Simulation summary

gaseous IrCl2(NH2)⁺, doublet, cation of: amidodichloroiridium / ωB97X-D3(BJ) / r(Ir-Cl) (center to ligand) 2.123 Å / interatomic distance d(Ir-N) 1.787 Å / Cl–Ir–Cl angle 132 degrees / chlorine–iridium–nitrogen angle 114 degrees
gaseous IrCl2⁺, quintet, cation of: iridium dichloride / ωB97X-D3(BJ) / r(Ir-Cl) (center to ligand) 2.158 Å / Cl–Ir–Cl angle 180 degrees